First-principles data

## Sc$_{2}$NiCu [P2$_{1}$/m, #11]
DFT-r2SCAN results
bulk modulus: 96 GPa

## PdIn2SiSe6 [P31]
DFT-r2SCAN results
ΔH$_{f}$: -0.54 eV atom⁻¹

## Cu$_{2}$GaS$_{3}$ [Cc, #9]
DFT-r2SCAN results
mean atomic volume: 18.2 A^3/atom

## Lu3CuO5 [P31m]
DFT-r2SCAN results
magnetization M: 0.00 μB/atom